First-principles data

| compound | case | method | remark | harmonic band position averaged over modes with intensities as weights [cm⁻¹] | harmonic frequency with H replaced by D [cm⁻¹] |
|---|---|---|---|---|---|
| α-cristobalite SiO2(101) with 2.4 OSiMe3 and 2.4 OH per nm² | band of the antisymmetric deformation of CH3 bonded to Si (10 modes per cell) at the reacting site after the step O-H* + SiMe3(NMe2) → O-SiMe3* + HNMe2, 1.6 nm² cell | r2SCAN+rVV10 | such values missed their lab check in r2SCAN+rVV10; one of several forms of this termination; the product may have lower forms | 1444 | 1041 |
| Si(110) slab with H atoms on the remaining surface sites | band of the bend of SiH bonded to three Si (4 modes per cell) beside the reacting site before the step Si2H6(g) → SiH3* + SiH3* (at two bonded surface atoms (bare Ge and bare Ge)), 1.3 nm² cell | r2SCAN+rVV10 | - | 625 | 468 |